DFT results

According to LAK on r2SCAN geometries, a Zn atom (bonded to 4 O; 2.53 Å from the defect) at interstitial H (charge -1; as a hydroxyl; nearest metals Zn at 2.3 Å, Zn at 2.5 Å, Zn at 2.6 Å, In at 2.7 Å and Ga at 3.3 Å) in a-InGaZnO4 (remark: such values missed their lab check; a learned potential made the glass; it may ionize in a larger cell; metals trap two of the electrons, and in HSE06 such forms are almost never as stable as charge +1) has a ⁶⁷Zn quadrupole coupling C_Q (eQV_zz/h) of -15.1 MHz.